Crystal	Symmetry	Method	Volume-normalised absorption cross-section of a small spherical particle in water over 400–700 nm [μm²/μm³]	Volume-normalised absorption cross-section of a small spherical particle in water over 700–1350 nm [μm²/μm³]
As1 Ba1 F1 Ga1	P4/nmm	r²SCAN	15	11